DFT results

- OH-terminated amorphous SiO₂ (4.1 OH nm⁻²), band of the O-H stretch of OH bonded to Si (2 modes per cell) at the reacting site before the step O-H* + SiHCl3 → O-SiHCl2* + HCl, 1.5 nm² cell: r2SCAN+rVV10 (remark: not checked against measurements; one small patch, and a learned potential made the glass) infrared intensity (per cell, field normal to the surface) 65 km/mol
- (2×1) reconstruction of clean Si(001), band of the rock of SiH2 bonded to C and Ge (mixed with the rock of CH3 bonded to Si; one mode per cell) at the reacting site after the step SiH3CH3(g) → SiH2CH3* + H* (at neighbouring atoms of two dimers in one row (bare Si and bare Ge)), 2.4 nm² cell: r2SCAN+rVV10 (remark: not checked against measurements; this method's intensities are noisy on Si and Ge, and weak ones by twofold or more; the product may have lower forms) infrared intensity (per cell, field normal to the surface) 0.5 km/mol
- β-Si3N4(0001) with 6.0 F and 6.0 NH per nm², band of the antisymmetric Si-N stretch of NH bonded to two Si (mixed with the bend of NH bonded to two Si; motion of the slab's own bonds; 9 modes per cell), 1.5 nm² cell: PBEsol (remark: not checked against measurements; rough, from few k-points) infrared intensity (per cell, summed over both in-plane directions) 3000 km/mol
- fully passivated Ge(100)-2×1 with one OH on each dimer atom along one side of the row and one H on each along the other, band of the Ge-H stretch of GeH bonded to three Ge (one mode per cell) at the reacting site before the step O-H* + MoO2Cl2 → O-MoO2Cl* + HCl, 1.3 nm² cell: r2SCAN+rVV10 (remark: not checked against measurements; this method's intensities are noisy on Si and Ge, and weak ones by twofold or more) infrared intensity (per cell, field normal to the surface) 23 km/mol